Calculated properties

baddeleyite-type HfO<sub>2</sub>, substitutional boron impurity at the hafnium site (BHf), charge 0, spin 1/2, about C1 symmetry, nucleus: Hf with 7 O at 2.03 to 2.20 Å, 2.18 Å from the atom with the most spin | HSE | Voronoi spin population of the atom -0.014 electrons | s-projected spin magnetization within the atom's PAW sphere -0.001 electrons | atomic p spin population ρ<sub>p</sub> (PAW sphere) -0.001 electrons | d-projected spin magnetization within the atom's PAW sphere -0.013 electrons